Simulation summary

Compound, System, Theory, Remark, ⟨d⟩ of the stretching bonds [Å], Bond-parallel Cartesian force constant k∥ between the two bonded atoms [eV/Å²], Fraction of the band's vibrational character from the assigned motion [%]
amorphous SiO2 with 4.1 OH per nm², "band of the Si-O stretch of OH bonded to Si (mixed with the bend of OH bonded to Si; the higher in wavenumber of 2 such; one mode per cell) at the reacting site before the step O-H* + O-Ru(C5H5)* → (O)2Ru* + CpH (earlier: RuCp2 binds at O-H and loses Cp as CpH), 1.5 nm² cell", r2SCAN+rVV10, "one small patch, and a learned potential made the glass", 1.595, 31.5, 48